Calculated properties

Calculations on ordered Al0.5In0.5P0.5Sb0.5 (Pmm2, #25) with PET-MAD-S 1.6 (machine-learned potential) yield an energy of mixing from In2PSb and Al2PSb in the P-4m2 structure of 13.22 meV/atom.